First-principles data

Crystal, Space group, System, Theory, Remark, Result, experimental value
W3MoS3Te5, P1, "neutral H interstitial, 24-atom cell, from the pure elements", HSE06 hybrid DFT, doubtful: it includes the strain energy of another functional's geometry, defect formation energy 0.99 eV, -
CaHgI₂, "R3̄m, no. 166", "(112̄0) surface plane, 19.7 Å film", r2SCAN+SOC, doubtful: it includes the strain energy of another functional's geometry, surface energy 0.17 J/m², -
Ca3Ag3AsSb2, P-62m, "(10-10) surface, 6.3 Å film", HSE06 hybrid DFT, doubtful: it includes the strain energy of another functional's geometry, surface energy 0.87 J/m², -
Ru₂Co₃NiAl₆, "Pmmm, no. 47", "germanium dopant on an aluminum site (Ge_{Al}) (next to 6 Al, 4 Co, 2 Ni and 2 Ru), 1 in 12", DFT (PBEsol), -, density of states within about 0.4 eV of the Fermi level 0.443 states/eV per atom, -
Ta2TiC2Si, I4mm, "neutral Ta vacancy (5-fold site), 30-atom cell, from the pure elements", r2SCAN meta-GGA, -, defect formation energy 7.58 eV, -
LaPd₅P, "P4/mmm, no. 123", "barium dopant on a lanthanum site (Ba_{La}), 1 in 4", DFT (PBEsol), -, density of states within about 0.4 eV of the Fermi level 0.346 states/eV per atom, -
TiBi₂FeO₆, "R3, no. 146", "neutral bismuth vacancy (V_{Bi}) (site 2 of 2), 30-atom cell", HSE06 hybrid DFT, doubtful, theoretical widest gap near the Fermi level 3.084 eV; theoretical gap between filled and empty levels 3.084 eV, -
Nb₃WO₆, "P1, no. 1", "neutral hydrogen interstitial (Hᵢ), 30-atom cell", DFT (PBEsol), doubtful: it relaxed to a cell whose proportions differ from the given one's by over 8%, density of states within about 0.4 eV of the Fermi level 0.456 states/eV per atom, -
Cu₈Ni₄InSn₃, "I4mm, no. 107", -, SOGGA11, doubtful: it includes the strain energy of another functional's geometry, energy of formation -0.05 eV per atom, -
Sc₂ZrZn, "P4/mmm, no. 123", -, r2SCAN-L, -, theoretical band gap 0.00 eV, -
SiSn, "Pmna, no. 53", "(100) surface plane, 6.3 Å film, hydrogen-capped", r2SCAN meta-GGA, -, ionization potential 4.84 eV, -
4H(a)-tantalum(IV) selenide, -, "germanium dopant on a selenium site (Ge_{Se}) (site 1 of 4), 1 in 24", optB88-vdW, -, density of states within about 0.4 eV of the Fermi level 0.659 states/eV per atom, -
Sn₅Te₆, "C2/m, no. 12", "(110) surface plane, 6.2 Å film", MACE-MPA-0 (machine-learned potential), -, surface energy 0.14 J/m², -
Ga₄NP₃, "P3m1, no. 156", "neutral phosphorus on the nitrogen site (P_{N}), 32-atom cell", B1WC, "doubtful: the k-mesh, or the interpolation on it, may be too coarse", theoretical widest gap near the Fermi level 0.362 eV; theoretical gap between filled and empty levels 0.362 eV, -
Fe₂Co₃Pt₂Ni, "C2, no. 5", -, HSE12s, "doubtful: the cells may be in different spin or electronic states, so their differences needn't come from the stated change", density of states within about 0.4 eV of the Fermi level 0.294 states/eV per atom; spin polarisation near the Fermi level -29.04 %; largest spin moment on one atom 3.422 μB, -
TiNbVIr, -, "(110) film, about 13 Å thick, with Pt for the outermost Ir", r2SCAN meta-GGA, -, density of states within about 0.2 eV of the Fermi level 0.828 states/eV per atom, -
baddeleyite-type titanium(IV) oxide, -, "(010) surface plane, 4.9 Å film", HSE06 hybrid DFT, -, theoretical band gap 4.43 eV, "bulk TiO2 (anatase, I41/amd): band gap = 3.2 eV (bulk)"
TiRhPtZn, "I4̄m2, no. 119", -, vdW-DF2, doubtful: it includes the strain energy of another functional's geometry, energy of formation -0.66 eV per atom, -
Sr2Pd2Bi3, -, "(100) film, about 11 Å thick (on the ordered crystal's own axes), with P for the outermost Bi", DFT-LDA, doubtful, density of states within about 0.2 eV of the Fermi level 0.328 states/eV per atom, -
CaAgZnSi₂, "I4̄m2, no. 119", "magnesium dopant on a silver site (Mg_{Ag}), 1 in 5", DFT (PBEsol), -, substitution energy 0.21 eV, -
Mg3La3Au2In, P31m, "Al substituting for Mg, 1 in 9", r2SCAN meta-GGA, -, density of states within about 0.4 eV of the Fermi level 0.675 states/eV per atom, -
Pd₄Ag₃, "Immm, no. 71", -, r2SCAN meta-GGA, -, volume 15.8 Å³ per atom, -
AgCu₄Al₂, "I4/mmm, no. 139", "(100) surface plane, 6.0 Å film", DFT (PBEsol), "doubtful: the cells may differ in a second way, such as a distortion that only some of them made, so their differences needn't come from the stated change", density of states within about 0.2 eV of the Fermi level 0.349 states/eV per atom, -
In2Ga2Te3S, Fmm2, -, r2SCAN meta-GGA, -, energy of formation -0.42 eV per atom, -
Cr₄Ru, "I4/m, no. 87", "(100) surface plane, 12.8 Å film", r2SCAN meta-GGA, -, density of states within about 0.2 eV of the Fermi level 1.031 states/eV per atom, -
Bi₃InTe₆, "Cmc2₁, no. 36", "(110) surface plane, 9.6 Å film", DFT (PBEsol), -, surface energy 0.04 J/m², -
YLu₃Sc₄In₂N₁₀, "C2, no. 5", -, DFT (PBEsol), -, volume 12.4 Å³ per atom, -
TaSn₂SSe₅, "Cm, no. 8", "neutral selenium vacancy (V_{Se}) (site 3 of 5), 27-atom cell", N12, -, density of states within about 0.4 eV of the Fermi level 0.321 states/eV per atom, -
2H-NbSe2, P63/mmc, "Al substituting for Nb, 1 in 8", N12, doubtful: it includes the strain energy of another functional's geometry, substitution energy 2.60 eV, -
SnGe₃, "Cmcm, no. 63", "neutral tin vacancy (V_{Sn}), 32-atom cell", SG4, -, density of states within about 0.4 eV of the Fermi level 0.180 states/eV per atom, -
TaMnTe2, P21/c, "sheet, 2 layers", r2SCAN+D3(BJ), -, work function 4.33 eV, -
ScVPd14, P4/mmm, "neutral Pd vacancy (site 3 of 5), 32-atom cell, from the pure elements", PET-OMat-S (machine-learned potential), -, defect formation energy 1.48 eV, -